First-principles data

compound; space group; functional; elastic stiffness constant C11 [GPa]; elastic stiffness constant C12 [GPa]; elastic stiffness constant C13 [GPa]; elastic stiffness constant C33 [GPa]; elastic stiffness constant C44 [GPa]
IrPdGe; P4/nmm; MACE-MPA-0 (machine-learned potential); 186.1; 127.5; 121.2; 220.1; -18.41